DFT results

| crystal | case | functional | highest Wiberg bond index (WBI) between Zr and a coordinated water molecule |
|---|---|---|---|
| aqueous species Zr(C4H3O6)(OH)2(H2O)2⁻ | distorted pentagonal bipyramidal, singlet, ligand bound by 1 alcohol O, 1 alcohol OH and 1 carboxyl O, protonated at coordinated alcohol O; ligand, in any protonation state: L-tartrate | ωB97M-V/SMD//B3LYP-D4 with no outer waters | 0.35 |